Simulation summary

We ran r2SCAN+rVV10 on a free-standing (001) film of 6 cation layers cut from antipolar orthorhombic (Pbca) ZrO2 (indexed on a 10.1 × 5.3 × 5.1 Å cell, at -1.5% biaxial strain, bare) (remark: not checked against measurements) and found that its ⟨M–O⟩ bond length of 2-coordinated surface O atoms is 2.00 Å, its mean net Bader charge of surface O coordinated to 2 metal atoms is -1.27 e, its ⟨M–O⟩ bond length of 3-coordinated surface O atoms is 2.13 Å, its mean net Bader charge of surface O coordinated to 3 metal atoms is -1.32 e, its ⟨M–O⟩ bond length of 4-coordinated surface O atoms is 2.23 Å and its mean net Bader charge of surface O coordinated to 4 metal atoms is -1.36 e.
When the formation of the ReF3⁺/O⁻ ion pair in electron collisions with free ReOF3 molecules is calculated with CCSD(T)//ωB97X-D3(BJ) (remark: not checked against measurements), the thermochemical threshold at 0 K is 13.76 eV.
We ran r2SCAN-D4/SMD//B3LYP-D4 with no outer waters on the aqueous conversion of [Si(C4H5O6)(OH)3] (tetrahedral, singlet, ligand bound by 1 alcohol O, protonated at alcohol O and carboxyl O ×2) to [Si(C4H4O6)(OH)2] (tetrahedral, singlet, ligand bound by 2 alcohol O, protonated at carboxyl O ×2) (balanced by liquid water; ligand, in any protonation state: L-tartrate) (remark: not checked against measurements) and found that its ΔG⦵ at 25 °C is 11.9 kJ mol⁻¹.
When a surface Al atom (bonded to 3 O, and to N of the adsorbate; 0.3 Å above the adsorbate-free surface's top heavy atom; one of 2 alike) beside intact adsorbed SiMe2(NMe2)2 on bare (0001) surface of α-Al2O3 (at a coverage of 0.73/nm²) is calculated with HSE06 ΔSCF on r2SCAN+rVV10 geometries (remark: its lab check passed, but had no case like this; its calibration, in a metal, may not carry over; at best metastable, as a reacted form is lower), the Al 2p3/2 binding energy (referenced to the vacuum level of the adsorbate-free surface, calibrated to one measured line) is 78.24 eV.